Simulation summary

Task: estimate the hybrid DFT (HSE06) result for W_Hf-V_Hf in monoclinic hafnia (space group P2₁/c, no. 14) (charge -1, spin 1/2, about C1 symmetry, nucleus: Hf with 7 O at 2.04 to 2.26 Å, 4.28 Å from the atom with the most spin) (remark: this charge is never the stable one).
Answer: spin density integrated over the atom's Voronoi cell 0.001 electrons